First-principles data

| formula | symmetry | system | method | E_vac − EF [eV] |
|---|---|---|---|---|
| Ta6Mo5Co | Immm | (001) surface, 20.2 Å film | optPBE-vdW | 4.82 |
| La2PdNiCu | P21/m | (010) surface, 8.3 Å film | HSEsol | 2.86 |